Relaxed structures from a DFT study of these cases:
- an O vacancy with added 2 H near the interface of Si4O5N2 on Si(001)
- an O vacancy near the interface of Si4O5N2 on Si(001)

They can include metastable forms and reference structures, such as a clean host or a free molecule. Learned potentials proposed many of the starting structures, and made any amorphous part.

A periodic cell (H8N22O53Si154, charge +3, net moment 1 μB), relaxed in r2SCAN:
237
Lattice="11.5491 0 0 0 11.5491 0 -0.5436 -0.5228 28.8671" pbc="T T T"
O 10.934 7.472 0.184
O 0.413 11.387 0.293
O 3.317 11.358 0.305
Si 10.322 11.469 0.497
Si 2.219 3.614 0.633
Si 9.316 3.944 0.631
O 5.157 6.091 0.565
Si 4.582 7.607 0.618
Si 4.959 11.329 0.615
Si 5.235 3.361 0.835
Si 9.488 7.536 1.04
Si 2.286 7.637 1.007
Si 1.863 11.389 1.111
Si 9.572 1.844 1.8
O 5.607 8.146 1.764
Si 5.48 5.318 2.024
Si 1.795 5.57 2.006
Si 9.552 9.655 1.985
Si 5.499 1.521 2.126
Si 1.846 1.872 2.205
Si 9.371 5.602 2.272
Si 5.555 9.719 2.263
Si 1.824 9.462 2.372
Si 7.596 1.754 3.255
Si 11.365 1.885 3.397
Si 11.415 5.589 3.429
Si 7.377 5.663 3.434
Si 7.615 9.695 3.4
Si 3.65 5.594 3.49
Si 11.349 9.482 3.514
Si 3.7 1.756 3.612
Si 3.705 9.584 3.716
Si 7.497 3.679 4.722
Si 7.492 7.65 4.717
Si 11.371 -0.078 4.772
Si 7.584 -0.03 4.819
Si 11.383 3.722 4.849
Si 11.361 7.52 4.81
Si 3.702 3.712 4.898
Si 3.7 7.534 4.863
Si 3.647 -0.083 5.026
Si 9.415 3.705 6.15
Si 9.409 7.537 6.13
Si 9.483 -0.102 6.181
Si 1.75 3.685 6.223
Si 5.644 3.676 6.203
Si 1.74 7.536 6.179
Si 5.634 7.563 6.184
Si 1.675 11.434 6.234
Si 5.655 11.433 6.208
Si 5.647 5.623 7.543
Si 9.418 5.626 7.53
Si 1.707 9.472 7.52
Si 5.61 9.484 7.54
Si 9.443 9.477 7.497
Si 1.724 1.772 7.592
Si 5.622 1.764 7.579
Si 9.453 1.79 7.555
Si 1.745 5.622 7.569
Si 3.674 1.721 8.899
Si 7.533 1.734 8.925
Si 11.363 1.753 8.938
Si 3.698 5.607 8.907
Si 7.532 5.608 8.939
Si 11.351 5.608 8.915
Si 3.643 9.473 8.854
Si 7.533 9.468 8.892
Si 11.355 9.461 8.887
Si 3.679 3.633 10.236
Si 3.652 7.572 10.238
Si 7.518 3.648 10.258
Si -0.18 3.66 10.277
Si -0.179 7.561 10.26
Si 7.522 7.559 10.267
Si 3.65 11.346 10.265
Si -0.181 11.357 10.292
Si 7.516 11.358 10.301
Si 1.769 3.606 11.608
Si 5.591 3.619 11.603
Si 9.43 3.59 11.601
Si 1.742 7.513 11.641
Si 5.572 7.612 11.597
Si 9.455 7.562 11.614
Si 5.555 11.331 11.641
Si 9.448 -0.209 11.66
Si 1.755 11.323 11.666
Si 5.502 5.625 12.805
Si 9.464 5.56 12.817
Si 1.752 5.526 12.932
Si 1.754 1.695 13.027
Si 5.561 1.685 13
Si 9.431 1.69 13.039
Si 1.793 9.412 13.073
Si 9.438 9.446 13.067
Si 5.595 9.473 13.103
Si 7.476 5.663 13.983
Si -0.218 5.367 14.204
Si 3.679 5.595 14.29
Si 7.477 1.616 14.382
Si -0.18 1.654 14.394
Si 3.672 1.759 14.415
Si -0.167 9.326 14.395
Si 3.696 9.394 14.528
Si 7.543 9.512 14.508
Si 7.29 3.757 15.249
Si -0.159 7.263 15.524
Si 7.445 7.413 15.537
Si 3.593 3.729 15.745
Si 3.771 -0.15 15.807
Si -0.284 3.537 15.787
Si 3.704 7.395 15.85
Si -0.144 11.251 15.782
Si 7.575 -0.155 16.099
Si 9.394 6.868 16.641
Si 9.036 3.706 16.689
Si 5.611 4.336 16.789
Si 5.716 6.681 16.931
Si 1.667 6.8 16.906
Si 1.781 0.231 16.982
H 1.722 1.72 17.044
Si 1.661 4.305 17.02
Si 5.536 -0.115 17.396
Si 9.729 -0.042 17.409
N 9.229 5.255 17.414
O 8.292 2.55 17.705
O 1.423 7.774 18.242
O 6.074 3.84 18.341
N 9.602 7.516 18.262
O 5.221 10.063 18.318
O 6.172 6.838 18.52
O 10.358 1.081 18.566
N 5.618 1.235 18.564
Si 6.91 2.477 18.59
O 1.864 3.604 18.551
O 9.837 10.185 18.709
Si 9.604 5.907 18.916
Si 1.884 -0.097 19.287
Si 9.121 8.68 19.294
O 11.065 5.461 19.487
Si 1.784 8.302 19.7
Si 4.384 9.937 19.71
O 3.355 8.686 19.796
N 3.491 -0.123 19.859
Si 6.99 6.95 19.899
N 7.578 8.645 19.916
N 1.041 9.981 19.877
Si 4.519 1.279 19.956
Si 10.812 1.424 20.056
O 7.567 2.244 20.06
Si 2.021 3.214 20.079
Si 10.949 10.06 20.062
N 1.035 1.433 20.196
N 8.432 5.925 20.15
N 3.511 2.594 20.612
O 10.174 8.785 20.603
O 1.28 7.127 20.722
O 7.702 -0.316 20.859
O 10.41 -0.088 20.886
Si 0.363 5.746 20.854
O 5.411 9.844 20.949
O 10.182 2.514 21.001
O 1.339 4.38 20.997
H 6.036 6.762 20.988
H 9.402 -0.175 21.057
Si 7.011 9.738 21.112
H 1.216 1.222 21.191
Si 7.149 1.218 21.245
N 5.477 1.317 21.41
Si 8.986 5.679 21.779
Si 4.504 2.582 22.141
N 10.712 5.889 22.065
O 8.611 4.171 22.27
Si 9.291 2.733 22.41
O 8.1 1.632 22.48
O 8.061 6.739 22.546
O 7.441 9.288 22.588
H 0.752 -0.347 22.905
O 5.665 7.543 23.355
Si 7.257 7.864 23.375
O 3.885 2.129 23.554
O 10.285 2.46 23.619
Si 10.97 6.232 23.765
H 1.076 4.62 23.898
O 10.845 7.826 24.053
N 0.867 5.513 24.329
O 3.265 8.192 24.274
Si 1.103 -0.355 24.357
H 7.118 4.452 24.386
O 2.654 0.063 24.46
O 9.631 5.619 24.453
Si 4.727 7.607 24.687
Si 3.693 1.205 24.926
O 0.198 0.799 25.038
N 7.866 7.831 24.952
N 0.903 9.626 25.003
Si 10.504 1.82 25.121
N 7.137 5.047 25.199
Si 10.935 8.887 25.3
O 9.823 10.056 25.34
O 5.057 0.489 25.389
O 4.636 6.119 25.357
Si 8.409 6.169 25.377
Si 2.223 8.637 25.459
O 9.197 1.024 25.616
N 5.392 8.715 25.813
Si 1.378 5.677 25.992
N 7.299 10.636 26.019
O 3.09 2.129 26.092
O 10.805 3.065 26.062
O 1.797 7.227 26.125
Si 7.067 8.921 26.068
Si 8.924 -0.455 26.238
Si 5.757 5.248 26.193
O 2.525 4.626 26.434
O 2.968 9.518 26.574
Si 5.983 0.031 26.67
O 10.892 8.079 26.694
N 5.144 3.774 26.814
Si 3.445 3.422 27.041
N 8.915 6.272 26.98
N 0.052 5.432 27.06
Si 4.441 9.21 27.15
O 6.554 1.386 27.346
Si -0.383 3.815 27.446
O 6.322 6.155 27.422
Si 10.497 6.688 27.455
O 7.469 8.482 27.579
O 9.275 -0.502 27.813
N 5.1 10.642 27.85
Si 6.139 2.852 27.951
Si 7.652 6.897 27.989
O 0.78 2.941 28.133
O 4.317 7.979 28.173
O 7.521 3.542 28.438
O 10.003 3.823 28.53
H 1.245 7.37 28.511
N 3.228 3.056 28.732

A periodic cell (H8N22O53Si154, charge +3, net moment 1 μB), relaxed in r2SCAN:
237
Lattice="11.5491 0 0 0 11.5491 0 -0.5436 -0.5228 28.8671" pbc="T T T"
O 10.938 7.469 0.165
O 0.415 11.393 0.276
O 3.3 11.359 0.254
Si 10.323 11.476 0.499
Si 2.221 3.621 0.645
Si 9.332 3.943 0.622
O 5.138 6.088 0.558
Si 4.551 7.595 0.611
Si 4.937 11.343 0.622
Si 5.237 3.368 0.852
Si 9.497 7.543 1.033
Si 2.266 7.634 1.028
Si 1.858 11.397 1.106
O 5.641 8.182 1.662
Si 9.576 1.848 1.799
Si 5.482 5.327 2.027
Si 1.792 5.566 2.021
Si 9.557 9.66 1.981
Si 5.495 1.526 2.131
Si 1.849 1.874 2.208
Si 5.556 9.724 2.246
Si 9.385 5.605 2.259
Si 1.823 9.473 2.374
Si 7.599 1.753 3.255
Si 11.366 1.886 3.399
Si 11.413 5.592 3.439
Si 7.388 5.667 3.423
Si 7.614 9.697 3.392
Si 3.653 5.595 3.495
Si 11.348 9.49 3.517
Si 3.697 1.753 3.62
Si 3.711 9.576 3.708
Si 7.496 3.684 4.717
Si 7.494 7.652 4.712
Si 11.371 -0.074 4.777
Si 7.584 -0.031 4.818
Si 11.362 7.527 4.813
Si 3.704 3.712 4.903
Si 11.381 3.722 4.852
Si 3.702 7.533 4.867
Si 3.654 -0.092 5.024
Si 9.413 3.707 6.149
Si 9.409 7.543 6.13
Si 9.482 -0.1 6.182
Si 1.749 3.687 6.225
Si 5.646 3.679 6.204
Si 1.739 7.54 6.182
Si 5.637 7.565 6.184
Si 1.679 11.433 6.232
Si 5.658 11.434 6.21
Si 5.647 5.626 7.544
Si 9.416 5.63 7.528
Si 1.707 9.475 7.523
Si 5.611 9.486 7.543
Si 9.442 9.481 7.499
Si 1.724 1.773 7.59
Si 5.622 1.766 7.579
Si 9.45 1.793 7.555
Si 1.744 5.625 7.57
Si 3.673 1.725 8.899
Si 7.532 1.738 8.926
Si 11.362 1.756 8.935
Si 3.696 5.611 8.908
Si 7.532 5.612 8.94
Si 11.349 5.612 8.915
Si 3.642 9.476 8.856
Si 7.534 9.472 8.895
Si 11.353 9.466 8.888
Si 3.677 3.638 10.237
Si 3.649 7.575 10.239
Si 7.515 -0.186 10.303
Si -0.183 3.663 10.275
Si 7.517 3.652 10.258
Si -0.182 7.565 10.259
Si 7.523 7.563 10.268
Si -0.184 11.361 10.292
Si 3.647 11.351 10.266
Si 5.552 -0.211 11.639
Si 1.765 3.609 11.608
Si 5.589 3.624 11.602
Si 9.428 3.592 11.602
Si 1.737 7.52 11.642
Si 5.571 7.618 11.593
Si 9.454 7.567 11.617
Si 9.446 -0.202 11.663
Si 1.75 11.33 11.667
Si 5.498 5.632 12.8
Si 9.465 5.563 12.816
Si 1.744 5.532 12.929
Si 1.747 1.7 13.031
Si 5.557 1.691 12.999
Si 9.431 1.696 13.045
Si 1.787 9.418 13.073
Si 5.592 9.478 13.098
Si 9.435 9.453 13.069
Si 7.473 5.669 13.977
Si -0.222 5.364 14.209
Si 3.672 5.603 14.281
Si 7.472 1.618 14.38
Si -0.182 1.657 14.409
Si 3.668 1.761 14.412
Si -0.172 9.343 14.4
Si 3.694 9.405 14.521
Si 7.536 9.526 14.505
Si 7.283 3.762 15.239
Si -0.164 7.27 15.511
Si 7.437 7.425 15.526
Si 3.579 3.739 15.73
Si 3.756 -0.145 15.803
Si -0.281 3.541 15.807
Si 3.69 7.405 15.838
Si -0.14 11.259 15.799
Si 7.57 -0.149 16.105
Si 9.386 6.881 16.629
Si 9.024 3.709 16.683
Si 5.595 4.345 16.769
Si 5.703 6.688 16.912
Si 1.655 6.807 16.9
Si 1.787 0.214 17.01
H 1.731 1.708 17.004
Si 1.674 4.313 17.049
Si 5.523 -0.107 17.391
Si 9.717 -0.039 17.422
N 9.209 5.267 17.392
O 8.26 2.57 17.697
O 1.398 7.8 18.218
O 6.044 3.855 18.321
N 9.598 7.522 18.253
O 5.211 10.069 18.308
O 6.159 6.842 18.503
O 10.255 1.074 18.578
N 5.608 1.241 18.56
Si 6.882 2.496 18.585
O 1.937 3.672 18.564
O 9.83 10.182 18.709
Si 9.596 5.911 18.893
Si 1.845 -0.002 19.338
Si 9.127 8.69 19.287
O 11.047 5.446 19.46
Si 1.762 8.321 19.68
Si 4.353 9.945 19.691
O 3.34 8.682 19.779
N 3.481 -0.116 19.851
Si 6.985 6.962 19.874
N 7.575 8.649 19.895
N 1.036 9.997 19.881
Si 4.503 1.279 19.954
N 1.038 1.491 20.02
Si 10.898 1.456 20.01
O 7.518 2.292 20.066
Si 1.937 3.087 20.066
N 8.424 5.932 20.131
Si 10.95 10.075 20.068
N 3.495 2.58 20.606
O 10.167 8.796 20.604
O 1.274 7.107 20.684
O 7.656 -0.304 20.819
Si 0.375 5.705 20.811
O 10.462 -0.067 20.891
O 10.178 2.519 20.949
O 5.386 9.819 20.933
O 1.293 4.322 20.98
H 6.045 6.771 20.976
H 9.473 -0.117 21.063
Si 6.988 9.751 21.072
Si 7.127 1.227 21.226
N 5.459 1.304 21.424
Si 8.993 5.668 21.742
N 10.721 5.879 22.04
Si 4.415 2.518 22.132
Si 9.301 2.725 22.341
O 8.616 4.171 22.251
O 8.111 1.622 22.447
O 8.09 6.723 22.555
O 7.431 9.291 22.555
H 1.084 -0.381 22.87
O 5.685 7.53 23.344
Si 7.28 7.869 23.334
O 3.733 1.956 23.509
O 10.267 2.474 23.587
Si 10.971 6.231 23.724
H 1.33 4.869 23.753
O 10.812 7.835 24.01
Si 1.147 -0.391 24.341
N 0.888 5.573 24.33
O 3.28 8.16 24.263
H 7.121 4.466 24.369
O 9.667 5.618 24.476
Si 4.759 7.576 24.668
O 2.668 -0.053 24.836
O 0.168 0.743 24.917
N 7.876 7.84 24.927
Si 3.701 1.213 24.962
N 0.904 9.579 24.99
Si 10.511 1.814 25.055
N 7.15 5.049 25.193
Si 10.907 8.862 25.272
O 9.829 10.052 25.347
O 5.09 0.526 25.401
O 4.649 6.108 25.356
Si 8.422 6.173 25.357
Si 2.179 8.537 25.381
O 9.216 1.028 25.611
N 5.398 8.716 25.79
O 10.887 3.016 26.027
Si 1.38 5.662 25.996
Si 7.093 8.926 26.037
N 7.311 10.642 26.012
O 3.113 2.159 26.111
Si 8.939 -0.443 26.236
Si 5.779 5.241 26.195
O 1.863 7.21 26.201
H 2.9 10.473 26.184
O 2.543 4.638 26.441
O 2.977 9.54 26.526
Si 6.015 0.045 26.672
O 10.915 8.042 26.657
N 5.161 3.777 26.826
N 0.045 5.412 27.039
N 8.906 6.285 26.968
Si 3.462 3.444 27.067
Si 4.538 9.172 27.172
O 6.57 1.383 27.382
Si -0.37 3.781 27.417
O 6.315 6.169 27.42
Si 10.493 6.667 27.441
O 7.443 8.487 27.561
O 9.274 -0.501 27.811
N 5.089 10.64 27.831
Si 6.145 2.857 27.975
Si 7.653 6.904 27.985
O 0.793 2.94 28.138
O 4.198 7.941 28.106
O 7.516 3.561 28.453
O 9.989 3.786 28.468
H 1.239 7.36 28.525
N 3.234 3.069 28.746

A periodic cell (H8N22O53Si154, charge +2), relaxed in r2SCAN:
237
Lattice="11.5491 0 0 0 11.5491 0 -0.5436 -0.5228 28.8671" pbc="T T T"
O 10.921 7.326 0.145
O 0.406 11.35 0.288
O 3.303 11.315 0.307
Si 9.307 3.837 0.54
Si 10.313 11.413 0.505
O 5.141 6.028 0.57
Si 4.565 7.54 0.633
Si 4.944 11.258 0.624
Si 2.195 3.564 0.68
Si 5.19 3.285 0.834
Si 9.484 7.458 1.011
Si 2.272 7.585 1.016
Si 1.851 11.349 1.118
Si 9.568 1.789 1.8
O 5.585 8.084 1.782
Si 5.478 5.248 2.02
Si 1.801 5.528 2.034
Si 9.561 9.584 1.968
Si 5.488 1.458 2.134
Si 1.844 1.82 2.237
Si 9.407 5.508 2.206
Si 5.547 9.662 2.27
Si 1.821 9.421 2.376
Si 7.591 1.716 3.254
Si 11.357 1.853 3.408
Si 7.407 5.599 3.391
Si 11.413 5.553 3.431
Si 7.621 9.649 3.386
Si 3.664 5.56 3.502
Si 11.347 9.451 3.517
Si 3.703 1.717 3.633
Si 3.701 9.555 3.726
Si 7.504 3.648 4.72
Si 7.509 7.6 4.691
Si 7.589 -0.069 4.812
Si 11.362 7.492 4.812
Si 11.369 11.444 4.781
Si 3.708 3.683 4.91
Si 11.384 3.695 4.857
Si 3.707 7.508 4.87
Si 3.651 11.435 5.044
Si 9.412 7.525 6.13
Si 9.483 -0.113 6.187
Si 1.754 3.676 6.231
Si 5.654 3.667 6.207
Si 9.418 3.695 6.155
Si 1.744 7.526 6.183
Si 5.651 7.547 6.175
Si 1.676 11.426 6.247
Si 5.665 11.419 6.215
Si 5.656 5.62 7.545
Si 9.423 5.622 7.534
Si 1.715 9.466 7.53
Si 5.626 9.473 7.542
Si 9.449 9.47 7.502
Si 1.733 1.773 7.605
Si 5.634 1.761 7.584
Si 9.459 1.787 7.562
Si 1.752 5.62 7.574
Si 3.689 1.747 8.913
Si 7.543 1.751 8.935
Si 11.37 1.772 8.948
Si 3.707 5.625 8.91
Si 7.539 5.623 8.944
Si 11.358 5.623 8.919
Si 3.657 9.486 8.862
Si 7.544 9.481 8.901
Si 11.362 9.476 8.895
Si 3.668 7.589 10.248
Si -0.171 -0.169 10.3
Si 3.668 -0.177 10.273
Si 7.53 -0.169 10.309
Si -0.171 3.686 10.286
Si 3.694 3.668 10.255
Si 7.528 3.673 10.267
Si -0.171 7.578 10.265
Si 7.536 7.577 10.273
Si 9.44 3.636 11.611
Si 1.777 3.653 11.624
Si 5.609 3.674 11.625
Si 1.752 7.551 11.645
Si 5.59 7.65 11.607
Si 9.466 7.598 11.622
Si 1.769 -0.179 11.671
Si 5.573 -0.172 11.653
Si 9.46 -0.166 11.672
Si 9.48 5.606 12.836
Si 5.554 5.683 12.843
Si 1.752 1.746 13.043
Si 5.578 1.742 13.01
Si 9.436 1.747 13.045
Si 1.76 5.579 12.953
Si 1.806 9.457 13.066
Si 5.622 9.517 13.107
Si 9.45 9.487 13.068
Si 7.526 5.757 14.052
Si -0.213 5.439 14.237
Si 3.704 5.659 14.292
Si -0.186 1.715 14.415
Si 7.485 1.708 14.394
Si 3.682 1.81 14.418
Si -0.148 9.406 14.388
Si 3.712 9.445 14.515
Si 7.563 9.6 14.516
Si 7.328 3.841 15.3
Si -0.124 7.358 15.531
Si 7.539 7.533 15.603
Si 3.623 3.794 15.735
Si -0.215 -0.235 15.786
Si 3.763 -0.107 15.799
Si -0.283 3.607 15.815
Si 3.755 7.459 15.854
Si 7.617 -0.046 16.074
Si 9.059 3.846 16.768
Si 5.621 4.433 16.807
Si 9.497 7.072 16.787
Si 1.742 0.223 16.939
Si 1.711 6.841 16.878
Si 1.69 4.356 17.001
Si 5.786 6.785 16.953
H 1.707 1.71 17.096
Si 5.578 -0.072 17.329
N 9.288 5.417 17.432
Si 9.683 -0.06 17.486
O 8.317 2.739 17.83
O 1.442 7.764 18.247
O 5.313 10.089 18.25
O 6.024 3.926 18.362
N 9.798 7.622 18.444
N 5.641 1.309 18.465
O 1.928 3.679 18.523
O 6.256 6.981 18.526
O 9.592 10.226 18.522
O 10.3 1.077 18.591
Si 6.896 2.586 18.629
Si 9.692 5.99 18.963
Si 1.889 -0.08 19.235
H 0.297 9.835 19.228
O 11.125 5.415 19.485
Si 9.382 8.911 19.451
Si 4.443 9.917 19.62
N 3.528 -0.138 19.692
Si 1.858 8.23 19.704
O 3.413 8.655 19.729
Si 4.541 1.3 19.814
Si 7.118 7.061 19.896
N 1.063 9.929 19.912
Si 1.992 3.16 20.023
N 7.789 8.674 20.019
Si 10.765 1.28 20.118
N 1.044 1.484 20.103
O 7.368 2.316 20.149
N 8.467 5.924 20.133
N 3.492 2.542 20.568
O 1.349 7.065 20.737
O 7.571 -0.288 20.83
O 10.367 9.019 20.805
O 10.085 2.474 20.948
Si 0.399 5.683 20.857
O 5.43 9.725 20.87
O 1.35 4.313 21.004
H 6.133 6.849 20.956
O 10.693 -0.016 21.068
H 1.26 1.263 21.089
Si 7.041 9.75 21.105
Si 7.023 1.181 21.273
N 5.335 1.132 21.375
Si -0.128 10.118 21.466
Si 8.976 5.653 21.745
N 10.716 5.835 22.046
H 2.804 0.648 22.107
Si 3.883 1.663 22.104
O 8.553 4.17 22.233
Si 9.179 2.696 22.32
O 7.943 1.657 22.512
O 8.1 6.728 22.56
O 7.359 9.293 22.631
Si 7.239 7.837 23.348
O 5.652 7.454 23.36
O 10.133 2.51 23.591
O 3.952 2.084 23.664
Si 10.936 6.153 23.734
H 1.181 4.673 23.768
O 10.78 7.756 24.013
Si 1.039 10.915 24.172
H 7.055 4.395 24.342
N 0.848 5.466 24.301
O 3.233 8.09 24.291
O 2.527 -0.034 24.365
O 0.009 0.554 24.437
O 9.623 5.543 24.47
Si 4.714 7.52 24.682
Si 3.605 1.076 24.947
Si 10.487 1.688 24.936
N 7.836 7.763 24.944
N 0.871 9.47 25.014
N 7.094 4.963 25.176
Si 8.364 6.091 25.346
Si 10.876 8.752 25.299
O 4.932 0.294 25.411
O 4.596 6.038 25.361
O 9.801 9.944 25.396
Si 2.205 8.494 25.494
O 9.24 0.928 25.613
N 5.364 8.638 25.813
O -0.437 2.75 25.957
Si 1.34 5.552 25.964
N 7.275 10.565 26.023
O 3.017 1.967 26.146
Si 7.043 8.843 26.058
Si 5.718 5.156 26.179
O 1.796 7.089 26.177
Si 8.904 11.019 26.25
O 2.47 4.479 26.389
O 2.934 9.415 26.588
Si 5.939 -0.067 26.665
O 10.882 7.908 26.664
N 5.086 3.682 26.796
Si 3.395 3.307 27.039
N -0.01 5.255 26.993
N 8.859 6.17 26.959
Si 4.42 9.125 27.157
O 6.498 1.315 27.298
Si -0.384 3.606 27.339
O 6.282 6.059 27.414
Si 10.453 6.519 27.419
O 7.436 8.395 27.571
O 9.242 10.992 27.829
Si 6.07 2.764 27.94
N 5.08 10.553 27.864
Si 7.615 6.808 27.973
O 0.715 2.848 28.227
O 9.843 3.539 28.221
O 4.306 7.899 28.182
O 7.409 3.475 28.494
H 1.217 7.294 28.521
N 3.182 2.995 28.739

A periodic cell (H8N22O53Si154, charge +2), relaxed in r2SCAN:
237
Lattice="11.5491 0 0 0 11.5491 0 -0.5436 -0.5228 28.8671" pbc="T T T"
O 10.917 7.333 0.144
O 0.401 11.35 0.285
O 3.298 11.313 0.306
Si 9.302 3.839 0.542
Si 10.308 11.416 0.502
O 5.133 6.029 0.567
Si 4.558 7.542 0.63
Si 4.939 11.258 0.625
Si 2.194 3.563 0.675
Si 5.188 3.285 0.83
Si 9.479 7.46 1.011
Si 2.266 7.586 1.019
Si 1.846 11.348 1.117
Si 9.565 1.791 1.8
O 5.584 8.086 1.773
Si 5.473 5.249 2.017
Si 1.798 5.527 2.033
Si 9.556 9.587 1.968
Si 5.485 1.459 2.132
Si 1.841 1.821 2.235
Si 9.4 5.511 2.207
Si 5.543 9.662 2.269
Si 1.816 9.423 2.378
Si 7.588 1.717 3.254
Si 11.354 1.854 3.408
Si 7.401 5.601 3.391
Si 11.409 5.553 3.43
Si 7.617 9.65 3.388
Si 3.661 5.56 3.502
Si 11.341 9.453 3.518
Si 3.7 1.718 3.632
Si 3.698 9.555 3.725
Si 7.5 3.649 4.72
Si 7.505 7.601 4.693
Si 7.586 -0.068 4.814
Si 11.357 7.493 4.813
Si 11.365 11.445 4.783
Si 3.706 3.683 4.91
Si 11.38 3.696 4.858
Si 3.704 7.508 4.87
Si 3.649 11.435 5.044
Si 9.408 7.525 6.133
Si 9.479 -0.111 6.191
Si 1.751 3.677 6.231
Si 5.651 3.668 6.208
Si 9.414 3.695 6.157
Si 1.74 7.527 6.183
Si 5.648 7.548 6.177
Si 1.674 11.428 6.247
Si 5.663 11.421 6.217
Si 5.654 5.62 7.547
Si 9.419 5.622 7.537
Si 1.713 9.468 7.53
Si 5.624 9.474 7.544
Si 9.446 9.472 7.506
Si 1.731 1.774 7.606
Si 5.632 1.762 7.587
Si 9.456 1.788 7.566
Si 1.75 5.621 7.574
Si 3.686 1.748 8.915
Si 7.54 1.753 8.942
Si 11.37 1.773 8.95
Si 3.704 5.625 8.911
Si 7.535 5.622 8.949
Si 11.357 5.624 8.919
Si 3.655 9.488 8.863
Si 7.54 9.482 8.907
Si 11.361 9.477 8.898
Si 3.666 7.589 10.248
Si -0.171 -0.168 10.303
Si 3.667 -0.175 10.275
Si 7.527 -0.167 10.316
Si -0.17 3.688 10.288
Si 3.691 3.67 10.257
Si 7.524 3.673 10.278
Si -0.17 7.578 10.266
Si 7.532 7.576 10.279
Si 9.443 3.638 11.616
Si 1.776 3.652 11.629
Si 5.6 3.676 11.634
Si 1.752 7.551 11.647
Si 5.584 7.65 11.611
Si 9.466 7.596 11.622
Si 1.769 -0.178 11.675
Si 5.568 -0.169 11.66
Si 9.461 -0.164 11.675
Si 9.483 5.607 12.841
Si 5.542 5.686 12.854
Si 1.752 1.746 13.049
Si 5.564 1.745 13.022
Si 9.444 1.749 13.05
Si 1.764 5.579 12.956
Si 1.81 9.456 13.069
Si 5.615 9.517 13.111
Si 9.454 9.485 13.066
Si 7.522 5.762 14.048
Si -0.206 5.439 14.24
Si 3.696 5.663 14.313
Si -0.179 1.707 14.428
Si 7.486 1.719 14.384
Si 3.669 1.808 14.441
Si -0.145 9.401 14.388
Si 3.709 9.445 14.527
Si 7.564 9.602 14.506
Si 7.327 3.848 15.299
Si -0.109 7.357 15.535
Si 7.537 7.537 15.598
Si -0.19 -0.249 15.795
Si 3.74 -0.112 15.821
Si -0.272 3.609 15.817
Si 3.616 3.797 15.76
Si 3.742 7.464 15.878
Si 7.622 -0.037 16.048
Si 9.07 3.856 16.752
Si 5.625 4.436 16.817
Si 9.502 7.077 16.768
Si 1.7 6.873 16.938
Si 1.734 0.152 17.021
Si 1.683 4.364 17.032
Si 5.784 6.791 16.952
H 1.71 1.636 17.208
Si 5.59 -0.072 17.303
N 9.3 5.424 17.424
Si 9.682 -0.069 17.455
O 8.332 2.747 17.815
O 5.364 10.086 18.223
O 1.406 7.814 18.279
N 5.66 1.312 18.442
O 6.042 3.929 18.372
N 9.811 7.634 18.422
O 1.892 3.631 18.541
O 6.272 6.987 18.52
O 9.521 10.273 18.545
O 10.302 1.108 18.552
Si 6.912 2.582 18.608
Si 9.712 6.004 18.95
Si 1.87 -0.218 19.326
Si 9.408 8.917 19.426
O 11.142 5.428 19.484
N 3.557 -0.144 19.642
O 3.439 8.646 19.643
Si 4.463 9.908 19.574
Si 1.836 8.317 19.735
Si 4.544 1.284 19.777
Si 7.135 7.064 19.886
Si 1.992 3.146 20.047
N 7.815 8.671 20.014
Si 10.771 1.36 20.05
O 7.418 2.278 20.119
N 8.488 5.934 20.122
N 1.008 1.435 20.168
N 1.186 9.937 20.152
N 3.488 2.507 20.569
O 1.354 7.09 20.747
O 10.348 9.033 20.82
O 5.462 9.758 20.834
O 7.686 -0.301 20.898
O 10.091 2.494 20.948
Si 0.421 5.708 20.852
H 6.151 6.854 20.948
O 10.498 -0.03 21.003
O 1.359 4.319 21.011
H 9.527 -0.246 21.072
Si 7.059 9.73 21.1
H 1.201 1.247 21.165
N 5.365 1.118 21.338
Si 7.043 1.183 21.263
Si -0.022 10.027 21.417
Si 8.991 5.674 21.734
N 10.727 5.841 22.042
H 2.865 0.559 22.084
Si 3.903 1.611 22.085
O 8.549 4.192 22.224
Si 9.182 2.731 22.327
O 7.96 1.673 22.501
O 8.106 6.738 22.553
O 7.354 9.288 22.632
Si 7.235 7.831 23.35
O 5.649 7.451 23.358
O 3.961 2.053 23.638
O 10.135 2.523 23.59
H 1.241 4.735 23.739
Si 10.937 6.156 23.733
O 10.767 7.76 24.007
Si 1.015 10.914 24.146
H 7.045 4.406 24.334
N 0.846 5.473 24.306
O 3.228 8.09 24.287
O 2.503 -0.03 24.352
O -0.009 0.56 24.429
O 9.623 5.543 24.467
Si 4.708 7.519 24.679
Si 3.593 1.066 24.934
Si 10.479 1.694 24.939
N 7.832 7.762 24.944
N 0.862 9.473 25.002
N 7.092 4.963 25.174
Si 8.364 6.091 25.345
Si 10.868 8.756 25.293
O 4.915 0.28 25.409
O 4.593 6.036 25.357
O 9.793 9.949 25.39
Si 2.198 8.502 25.488
O 9.226 0.932 25.601
N 5.358 8.636 25.811
O -0.453 2.755 25.962
Si 1.34 5.56 25.967
N 7.267 10.564 26.019
O 3.013 1.976 26.123
Si 7.037 8.842 26.057
Si 5.715 5.157 26.177
O 1.796 7.098 26.18
Si 8.895 11.022 26.246
O 2.47 4.486 26.391
O 2.929 9.426 26.578
Si 5.928 -0.07 26.661
O 10.876 7.913 26.659
N 5.084 3.682 26.791
Si 3.393 3.307 27.031
N -0.012 5.261 26.992
N 8.856 6.17 26.958
Si 4.41 9.126 27.153
O 6.487 1.314 27.287
Si -0.387 3.614 27.342
O 6.279 6.059 27.412
Si 10.45 6.525 27.418
O 7.432 8.396 27.569
O 9.239 10.999 27.824
Si 6.068 2.762 27.935
N 5.074 10.551 27.863
Si 7.611 6.808 27.973
O 0.715 2.851 28.221
O 9.846 3.553 28.232
O 4.291 7.898 28.175
O 7.411 3.469 28.484
H 1.211 7.296 28.523
N 3.181 2.989 28.731
